We ran scattering in proportion to the density of states in PBEsol with spin-orbit coupling on Li2TbIn (Fm-3m) (temperature: 300) and found that its undoped Seebeck coefficient at 300 K (scattering rate proportional to the DOS) is -15 uV/K.